Simulation summary

MnFePtAl [F4̄3m] by DFT (PBEsol) -> net magnetic moment μ 1.01 μB per atom
D03 Fe₃Ga, pressure: 2 GPa by DFT-LDA -> net magnetic moment μ 1.36 μB per atom
YTi₂Mn₃ [P4/mmm] by DFT (PBEsol) -> net magnetic moment μ 0.59 μB per atom
Fe₇NiN₂ [I4/mmm] by HSE06 hybrid DFT -> net magnetic moment μ 2.05 μB per atom
LaGd2In3 [P4/mmm] by DFT (PBEsol) -> net magnetic moment μ 2.46 μB per atom
vacancy-ordered double perovskite K₂RuBr₆ by LAK -> net magnetic moment μ 0.22 μB per atom
YRhNi₂ [C2/m] by optB86b-vdW -> net magnetic moment μ 0.19 μB per atom
SrCrF₆ [P312] by PBEsol+SOC -> net magnetic moment μ 0.25 μB per atom
RuCo2Ga [Fm-3m], on the lattice of FeCo2Ga by r2SCAN meta-GGA -> net magnetic moment μ 1.16 μB per atom
TiV₂S₄Se₂ [P3̄m1], at the lattice parameters of TiSn₂S₄Se₂ by rVV10+SOC -> net magnetic moment μ 0.24 μB per atom
Hf₂TiMnAl₃ [P6mm], uniaxial strain ∥ [112̄0]: +2% by r2SCAN+rVV10 (remark: doubtful) -> net magnetic moment μ 0.31 μB per atom
EuAgSeF [P4/nmm], +2% uniaxial strain along [110] by PBEsol+U -> net magnetic moment μ 1.75 μB per atom
NbV2Au9 [P-3m1] by DFT (PBEsol) -> net magnetic moment μ 0.73 μB per atom
KMnS₂ [I4̄m2] by DFT (PBEsol) (remark: not the ground state) -> net magnetic moment μ 1.00 μB per atom
CoRuF₆ [R3̄], pressure: 3 GPa by r2SCAN+rVV10 -> net magnetic moment μ 0.62 μB per atom
iron tetrafluoride (FeF₄) [Cmmm], uniaxial strain ∥ [100]: -0.75% by r2SCAN meta-GGA (remark: not the ground state) -> net magnetic moment μ 0.00 μB per atom